Calculated properties

formula  space group  functional  remark  result
lanthanum iron aluminum oxide La2FeAlO6  P4/mmm  CHGNet 0.3.0 (machine-learned potential)  without LO-TO splitting  highest zone-center phonon 640 cm⁻¹
SnPBr  P3m1  LDA  doubtful: the cell is unstable against strain in DFT  elastic constant C11 83.75 GPa; elastic constant C12 46.06 GPa; elastic constant C13 20.52 GPa; elastic constant C33 34.55 GPa; elastic constant C44 -6.14 GPa